Simulation summary

- clean Mo(110), reaction MoOF4 → MoF4* + O* at a full inhibitor layer of acetylacetone (enol) (bound by Hacac → C5H7O2* + ½ H2; 3.3 per nm²), 1.54 nm² periodic slab model: r2SCAN+rVV10 (remark: not checked against measurements; from a constrained structure, not a true saddle; the adsorbed precursor is ionized, so this holds only at about one per cell) Ea from the adsorbed state 1.06 eV
- unsupported 8-cation-layer (101) slab cleaved from ferroelectric o-HfO₂ (Pca21), 36 Å² surface cell with 1 N on the positive face and 1 F on the negative, each in place of one O, polar along [001]: r2SCAN+rVV10 (remark: not checked against measurements) specific surface energy (mean of both faces, relative to the crystal and free HF and NH3 and H2O at 0 K) 2.27 J/m^2, energy relative to the bulk monoclinic (P21/c) phase and free HF and NH3 and H2O at 0 K 690.4 meV per cation, parent-crystal ΔE vs. bulk monoclinic (P21/c) 44.8 meV per cation, energy change from the bare film (per pair of charges put on the faces, taking up HF and NH3 and giving off H2O, negative if favorable) -0.436 eV, electron potential energy in vacuum outside the positive polar surface minus that outside the negative one -0.73 eV, Δ(E_vac − E_VBM) relative to the bare film (bulk VBM, mean of the two faces) 0.45 eV
- surface reaction CH₃CH₂CH_ads → CH₃CH₂C_ads + H_ads on single-crystal Rh(211): RPBE//rev-vdW-DF2 Ea from the adsorbed reactant 0.34 eV
- β-Si₃N₄(0001) with 6.0 surface NH₂ and 6.0 surface NH species per square nanometre, reaction N-H* + MgCp2 → N-Mg(C5H5)* + CpH (first ligand exchange), 1.50 nm² simulation cell: r2SCAN+rVV10 net Bader charge of the reacting N atom at the saddle point -1.84 e, net Bader charge of the reacting H atom at the saddle point 0.27 e, net Bader charge of the reacting Mg atom at the saddle point 1.72 e
- amorphous In-Ga-Zn-O (In:Ga:Zn = 1:2:1), O atom (bonded to 3 In and 1 Ga; to 2 In and 1 Ga without the defect; 3.41 Å from the defect) at interstitial H (charge +1; as a hydroxyl; nearest metals In at 2.7 Å, Ga at 2.9 Å, In at 2.9 Å, Ga at 3.2 Å and Ga at 3.3 Å): r²SCAN (remark: not checked against measurements; a learned potential made the glass; includes a lasting rearrangement of the glass; without the cell's charged background, about 0.2 eV higher per unit of positive charge; with the core hole its sign may differ) initial-state O 1s core-level shift (CLS) from the mean O binding energy in the defect-free film 0.20 eV, initial-state oxygen 1s core-electron binding energy minus that of the same atom without the defect -0.19 eV
- a-SiC:H (42 at.% H, Si₄₀C₄₄H₆₀), reaction Si-C + NH3 → Si-NH2 + H-C of one molecule with one Si-C bond, at one 1.91 Å bond picked for a low transition state and for a low product, with the attacked Si bonded to 1 H and 3 C, and the leaving C to 1 H and 3 Si at angles of 101°, 103° and 131° to the bond: PBE0-D3(BJ) on r2SCAN+rVV10 geometries (remark: barely checked against measurements; the glass is a bond-switching model; probably about 0.2 eV too low, to judge by coupled cluster on molecules) TS energy (relative to the isolated molecule and bare glass) 1.02 eV, activation energy relative to the molecule's lowest-energy state next to the bond 1.01 eV
- CH₃CH(CH₂)CH₃ on the Al-precovered (13.8 atoms nm⁻²), Al/Sc-terminated Al₃Sc(111) surface, periodic surface cell of 1.16 square nanometres: optB88-vdW//rev-vdW-DF2 (remark: the same calculation in rev-vdW-DF2 missed its lab check on clean surfaces) formation energy with CH₄(g) and H₂(g) as reference states 2.12 eV, change in adsorbate binding energy from the clean surface (positive = weakened, negative = strengthened) 0.11 eV
- wurtzite GaN with Sr on 8.33% of the cation sites and Ti on 8.33% of the cation sites, stress-free, one quasi-random Ga40Sr4Ti4N48 cell: r²SCAN (remark: the same calculation in r2SCAN+rVV10 missed its lab check) ion-clamped dielectric constant perpendicular to c 5.89, out-of-plane optical dielectric constant (parallel to c) 6.14
- the reaction SiCl4* → SiCl3* + Cl* on Si-terminated tetragonal MoSi2(112): RPBE//rev-vdW-DF2 (remark: not checked against measurements) ΔEr (each adsorbed species calculated separately) -1.36 eV
- aqueous conversion of [In(NO3)(OH)(H2O)4]⁺ (octahedral, singlet, ligand bound by 1 O) to [In(NO3)(OH)(H2O)3]⁺ (octahedral, singlet, ligand bound by 2 O), balanced by liquid water; ligand, in any protonation state: nitrate: PBE0-D3(BJ)/SMD//B3LYP-D4 with no outer waters (remark: not checked against measurements) standard Gibbs energy change at 25 °C 6.8 kJ mol⁻¹
- tungstenite (WS₂) (space group P6₃/mmc, #194), As substituting for W (As_W): DD-RSH-CAM (remark: this method missed its lab check on levels) zero-phonon line for electron capture in charge state 0 1.24 eV, E_rel (e⁻ capture at q = 0) 0.03 eV, peak emission energy Eem for electron capture at charge 0 (if radiative) 1.21 eV, FWHM at 300 K of the luminescence from electron capture by a centre of charge 0 0.09 eV
- zinc-blende AlAs (space group F-43m), Ru on Al's site, charge +1, no free-carrier scattering, 1e20 defects/cm³: PBEsol (partly with r2SCAN force constants) + T-matrix and Boltzmann transport (remark: the same calculation in r2SCAN missed its lab check on dopants that give free carriers) mean phonon-defect scattering rate at 0.5 THz (mass perturbation only) 0.021 ns⁻¹, mean phonon-defect scattering rate at 1 THz (mass perturbation only) 0.46 ns⁻¹, mean phonon-defect scattering rate at 1.5 THz (mass perturbation only) 4.9 ns⁻¹, mean phonon-defect scattering rate at 2 THz (mass perturbation only) 49 ns⁻¹, mean phonon-defect scattering rate at 3 THz (mass perturbation only) 24 ns⁻¹, mean phonon-defect scattering rate at 4 THz (mass perturbation only) 20 ns⁻¹
- adsorbed BH₃ on Ir(111) with preadsorbed F at 7.8 atoms/nm², periodic surface cell of 1.03 square nanometres: r2SCAN+rVV10//rev-vdW-DF2 (remark: the same calculation in rev-vdW-DF2 missed its lab check on clean surfaces) ΔE_ads (negative for stable adsorption) -3.34 eV, change in adsorbate binding energy from the clean surface (positive = weakened, negative = strengthened) -0.13 eV
- an isolated pair of neutral He and Al atoms, lowest electronic state found, relative to the separate atoms: scalar-relativistic LDA (remark: not checked against measurements) energy relative to the separated atoms at R = 0.05 Å 5441.5 eV, energy relative to the separated atoms at R = 0.07 Å 3502.3 eV, energy relative to the separated atoms at R = 0.1 Å 2113.6 eV, energy relative to the separated atoms at R = 0.125 Å 1496.5 eV, energy relative to the separated atoms at R = 0.15 Å 1105.1 eV, energy relative to the separated atoms at R = 0.2 Å 658.3 eV
- interstitial H in amorphous In-Ga-Zn oxide (In:Ga:Zn = 4:1:1), mean over O sites bonded to 2 In + 1 Zn: r²SCAN (remark: a learned potential made the glass; not checked against measurements) ΔE_site relative to the average oxygen site (charge +1) -0.45 eV
- non-crystalline In₂O₃, 72 In atoms, defect-free, melt-quenched sample 4: HSE06 on r2SCAN geometries (remark: such values missed their lab check, which had only other elements; a learned potential made the glass) mean absolute ¹¹⁵In NQCC (C_Q) over all In nuclei 200 MHz, mean indium-115 quadrupolar coupling magnitude C_Q for the 30 atoms with 5 oxygen nearest neighbours 213 MHz, mean indium-115 quadrupolar coupling magnitude C_Q for the 40 atoms with 6 oxygen nearest neighbours 194 MHz